Calculated properties

Task: estimate the DFT (r2SCAN) result for Ir1 Mg1 O4 (P21/c).
Answer: mean Bader charge on magnesium atoms 1.77 e, mean Bader charge on iridium atoms 2.30 e and mean Bader charge on oxygen atoms -1.02 e

Task: estimate the DFT (r2SCAN) result for Ca2Zn2Ga (Immm).
Answer: g(EF) 0.38 per eV per atom

Q: What does DFT (r2SCAN) give for Cu1 Mg5 Pd6 (Immm)?
A: The Pd 4d electron count per atom (filled states) is 9.6, the mean energy of the filled palladium 4d states measured from the Fermi level is -3.26 eV, the Cu 3d electron count per atom (filled states) is 9.8 and the mean energy of the filled copper 3d states measured from the Fermi level is -2.32 eV.

Task: estimate the DFT (r2SCAN) result for Bi1 Lu1 O4 (I41/a).
Answer: average Bader volume of Lu 11.4 Å^3, average Bader volume of Bi 13.3 Å^3 and average Bader volume of O 12.9 Å^3

Q: What does DFT (r2SCAN) give for Cs4 O13 U2 V2 (Pmmn)?
A: The hole mass along the b-axis is 3.3 m0, the m*h,∥c is 4.8 m0 and the hole mass along the a-axis is 5.8 m0.

Task: estimate the DFT (r2SCAN) result for Co3 Pd4 (C2/m).
Answer: mean Bader charge on cobalt atoms 0.43 e and mean Bader charge on palladium atoms -0.32 e

Task: estimate the r²SCAN+rVV10 result for C16H16N2S2 (P-1).
Answer: hole mass 16° off the c-axis 7.7 m0, hole effective mass at 21° from the a* axis 11 m0 and hole effective mass at 4° from the normal to the ac plane 34 m0

Q: What does hybrid DFT (HSE06) give for Ba3 O7 Ti2 (Fmm2)?
A: The calculated band gap Eg is 3.9 eV.